compound & symmetry & case & functional & mean distance to the nearest neighbour [Å] & distance between the film's outermost nuclei [Å] & shortest distance between two atoms [Å] \\
\hline
Na3Cl2Br & I4/mmm & (110) surface, 5.7 Å film & DFT-r2SCAN & 2.776 & 3.220 & 2.733 \\